| Crystal | Symmetry | Method | Density of states within about 0.4 eV of the Fermi level [states/eV per atom] | Highest zone-centre vibration of the computed cell [cm⁻¹] |
|---|---|---|---|---|
| La2AlGe | C2 | DFT-r2SCAN | 0.797 | 267.6 |